Simulation summary

TiFe in Pm-3m | r²SCAN | mean Fermi velocity: 5.314 10⁵ m/s
Ag2PdSn in P3m1 | LDA (remark: doubtful) | mean Fermi velocity: 8.170 10⁵ m/s
MoAg in Cmmm | PW91 (remark: doubtful) | mean Fermi velocity: 5.028 10⁵ m/s
α-LiBi, at 4 GPa | PBE | mean Fermi velocity: 14.97 10⁵ m/s